Calculated properties

At the RPBE on rescaled r2SCAN geometries level, the Ru-H pair (Ru on Mo's site and interstitial H) in Mo (Im-3m) (108-site supercell) (remark: not checked against measurements) shows an E_b of the most stable configuration found (E_b > 0 for attraction) of 0.113 eV. According to RPBE on rescaled r2SCAN geometries, the Mn-Ti pair (Mn on Cu's site and Ti on Cu's site) in Cu (Fm-3m) (108-site supercell, 2.67 Å apart, on lattice sites 2.53 Å apart, sharing 4 host neighbours, antiparallel moments) (remark: the same calculation in r2SCAN missed its lab check on indium's pairs in Cu and Ag) has a binding energy (positive for attraction) of -0.014 eV. At the RPBE on rescaled r2SCAN geometries level, the C_i–C_i defect pair in AlRu (#221) (CsCl-type host, 108-site supercell, C–C distance 1.51 Å, 3 host neighbours shared, environment of each C 2 Al + 4 Ru) (remark: not checked against measurements) shows a binding energy (positive for attraction) of -0.395 eV. At the PBEsol on rescaled r2SCAN geometries level, the interstitial-interstitial H–N complex in Ru (#194) (96-site supercell, H–N distance 4.26 Å, no shared host neighbors, H coordinated by 6 Ru and N by 6 Ru) (remark: not checked against measurements) shows a binding energy (positive for attraction) of 0.008 eV.